DFT results

Zn2Be2Se3S (Pmn21) / DD-r2SCANH with spin-orbit coupling / calculated E_gap: 4.11 eV
Lu2ZnSe4 (Pnma, #62) / DFT-r2SCAN / calculated E_gap: 2.18 eV